DFT results

InGaZnO4 (P2/m), vacancy–vacancy complex (V_O–V_Zn), Ga and Zn ordered in rows, charge +1, spin 1/2, on the O site with 2 Ga and 2 Zn at a mean 1.99 Å, about C1 symmetry, nucleus: Zn with 4 O at 1.96 to 2.03 Å, 4.41 Å from the atom with the most spin | HSE (remark: the isotropic part lacks core polarization) | zinc-67 hyperfine interaction along the principal axis of weakest coupling: -2.06 MHz | principal component of A(⁶⁷Zn) with the second-largest absolute value: -2.90 MHz | largest-magnitude principal value of the ⁶⁷Zn hyperfine tensor: -3.51 MHz